Calculated properties

| Crystal | Functional | Remark | Volume [Å³ per atom] |
|---|---|---|---|
| orthorhombic perovskite CaMnO3 | DFT (PBE) | not the ground state | 10.7 |